First-principles data

According to LAK + Boltzmann transport with a constant mean free path, D024 HfPt3 (space group P63/mmc, no. 194) (crystal structure from r2SCAN) (remark: the same calculation in r2SCAN missed its lab check; a component's sign depends on the scattering that is assumed) has a 295 K ordinary Hall coeff. (low field, B along a, − for electrons, + for holes) of -14.5 ×10⁻¹⁰ m³/C, a low-field ordinary RH (295 K, H ∥ c) of 51.4 ×10⁻¹⁰ m³/C and an ordinary ⟨RH⟩ (295 K, B → 0, orientation average) of 7.47 ×10⁻¹⁰ m³/C.
At the HSE06 + Boltzmann transport with a constant relaxation time level, WC-type NbN (crystal structure from r2SCAN) (remark: the same calculation in r2SCAN missed its lab check on Hall coefficients for a constant mean free path; its Fermi surface is small, so slight doping could change this greatly) shows a 295 K ordinary Hall coeff. (low field, B along a, − for electrons, + for holes) of 407 ×10⁻¹⁰ m³/C, a low-field ordinary RH (295 K, H ∥ c) of 321 ×10⁻¹⁰ m³/C and an ordinary ⟨RH⟩ (295 K, B → 0, orientation average) of 378 ×10⁻¹⁰ m³/C.
According to r²SCAN + Boltzmann transport with a constant relaxation time, Chevrel-phase YMo6S8 (crystal structure from r2SCAN) (remark: this method missed its lab check on Hall coefficients for a constant mean free path; so anisotropic that a polycrystal's value can lie far from the mean) has a 295 K ordinary Hall coeff. (low field, B along a, − for electrons, + for holes) of 13.6 ×10⁻¹⁰ m³/C, a low-field ordinary RH (295 K, H ∥ c) of 55.2 ×10⁻¹⁰ m³/C and an ordinary ⟨RH⟩ (295 K, B → 0, orientation average) of 27.5 ×10⁻¹⁰ m³/C.
According to r²SCAN+SOC + Boltzmann transport with a constant relaxation time, LaAg2Si2 (space group I4/mmm, no. 139) (crystal structure from r2SCAN) (remark: the same calculation in r2SCAN missed its lab check on Hall coefficients for a constant mean free path) has a 295 K ordinary Hall coeff. (low field, B along a, − for electrons, + for holes) of 2.15 ×10⁻¹⁰ m³/C, a low-field ordinary RH (295 K, H ∥ c) of -0.023 ×10⁻¹⁰ m³/C and an ordinary ⟨RH⟩ (295 K, B → 0, orientation average) of 1.43 ×10⁻¹⁰ m³/C.
At the HSE06 + Boltzmann transport with a constant relaxation time level, La5Pb3P (space group P63/mcm) (r2SCAN structure) (remark: the same calculation in r2SCAN missed its lab check on Hall coefficients for a constant mean free path; its Fermi surface is small, so slight doping could change this greatly; this method found a gap on its coarse mesh, which may be false; the mean Hall coefficient's sign depends on the scattering that is assumed) shows a 295 K ordinary Hall coeff. (low field, B along a, − for electrons, + for holes) of 327 ×10⁻¹⁰ m³/C, a low-field ordinary RH (295 K, H ∥ c) of -175 ×10⁻¹⁰ m³/C and an ordinary ⟨RH⟩ (295 K, B → 0, orientation average) of 159 ×10⁻¹⁰ m³/C.
According to r²SCAN + Boltzmann transport with electron-phonon scattering, AuCu3-type YSn3 (remark: this method missed its lab check on Hall coefficients for a constant mean free path; the functionals disagree on the Hall coefficient's sign; the phonons aren't converged) has an ordinary low-field Hall coefficient RH at 295 K (negative for electrons) of -0.257 ×10⁻¹⁰ m³/C and a phonon-limited Hall mobility μH at 295 K of 0.91 cm2/V·s.
According to r²SCAN + Boltzmann transport with a constant relaxation time, YIrSi (space group Pnma, no. 62) (structure optimized with r2SCAN, axes chosen so that c > a > b) (remark: this method missed its lab check on Hall coefficients for a constant mean free path; the mean Hall coefficient's sign depends on the scattering that is assumed) has a 295 K ordinary Hall coeff. (low field, B along a, − for electrons, + for holes) of 2.89 ×10⁻¹⁰ m³/C, an ordinary Hall coefficient R0 at 295 K in a weak field parallel to b (negative for electron-like carriers) of 1.64 ×10⁻¹⁰ m³/C, a low-field ordinary RH (295 K, H ∥ c) of -3.17 ×10⁻¹⁰ m³/C and an ordinary ⟨RH⟩ (295 K, B → 0, orientation average) of 0.452 ×10⁻¹⁰ m³/C.
At the HSE06 + Boltzmann transport with a constant relaxation time level, Pt3Sb2 (space group Ibam, no. 72) (r2SCAN-optimized geometry with lattice parameters c < a < b) (remark: the same calculation in r2SCAN missed its lab check on Hall coefficients for a constant mean free path; the mean Hall coefficient's sign depends on the scattering that is assumed) shows a 295 K ordinary Hall coeff. (low field, B along a, − for electrons, + for holes) of 2.29 ×10⁻¹⁰ m³/C, an ordinary Hall coefficient R0 at 295 K in a weak field parallel to b (negative for electron-like carriers) of 2.27 ×10⁻¹⁰ m³/C, a low-field ordinary RH (295 K, H ∥ c) of 0.417 ×10⁻¹⁰ m³/C and an ordinary ⟨RH⟩ (295 K, B → 0, orientation average) of 1.66 ×10⁻¹⁰ m³/C.
According to LAK + Boltzmann transport with a constant relaxation time, Pd4S (space group P-421c, no. 114) (crystal structure from r2SCAN) (remark: the same calculation in r2SCAN missed its lab check on Hall coefficients for a constant mean free path; the mean Hall coefficient's sign depends on the scattering that is assumed) has a 295 K ordinary Hall coeff. (low field, B along a, − for electrons, + for holes) of 2.32 ×10⁻¹⁰ m³/C, a low-field ordinary RH (295 K, H ∥ c) of -5.04 ×10⁻¹⁰ m³/C and an ordinary ⟨RH⟩ (295 K, B → 0, orientation average) of -0.130 ×10⁻¹⁰ m³/C.
According to HSE06 + Boltzmann transport with a constant mean free path, B2 LuAu (space group Pm-3m, no. 221) (crystal structure from r2SCAN) (remark: the same calculation in r2SCAN missed its lab check) has an ordinary low-field Hall coefficient RH at 295 K (negative for electrons) of 0.710 ×10⁻¹⁰ m³/C.
According to r²SCAN + Boltzmann transport with a constant mean free path, Lu4Ni13C4 (space group Cmmm, no. 65) (r2SCAN-optimized geometry with lattice parameters c < a < b) (remark: this method missed its lab check; a component's sign depends on the scattering that is assumed; the bands' parts of the mean Hall coefficient nearly cancel, so unequal scattering could change even its sign) has a 295 K ordinary Hall coeff. (low field, B along a, − for electrons, + for holes) of -2.37 ×10⁻¹⁰ m³/C, an ordinary Hall coefficient R0 at 295 K in a weak field parallel to b (negative for electron-like carriers) of 4.58 ×10⁻¹⁰ m³/C, a low-field ordinary RH (295 K, H ∥ c) of -0.045 ×10⁻¹⁰ m³/C and an ordinary ⟨RH⟩ (295 K, B → 0, orientation average) of 0.724 ×10⁻¹⁰ m³/C.
At the r²SCAN+SOC + Boltzmann transport with a constant relaxation time level, nickeline (NiAs) (space group P63/mmc) (r2SCAN structure) (remark: the same calculation in r2SCAN missed its lab check on Hall coefficients for a constant mean free path; the lattice has imaginary phonons at 295 K in one or more functionals; the mean Hall coefficient's sign depends on the scattering that is assumed) shows a 295 K ordinary Hall coeff. (low field, B along a, − for electrons, + for holes) of 0.633 ×10⁻¹⁰ m³/C, a low-field ordinary RH (295 K, H ∥ c) of -0.618 ×10⁻¹⁰ m³/C and an ordinary ⟨RH⟩ (295 K, B → 0, orientation average) of 0.216 ×10⁻¹⁰ m³/C.